DFT results

| Formula | Symmetry | Functional | Mean Bader basin volume (Cu) [Å³] | Mean Bader basin volume (Cd) [Å³] | Mean Bader basin volume (Ge) [Å³] | Mean Bader basin volume (Se) [Å³] |
|---|---|---|---|---|---|---|
| monoclinic Cd1 Cu2 Ge1 Se4 | Pc | r2SCAN | 15.5 | 21.3 | 16.6 | 29.1 |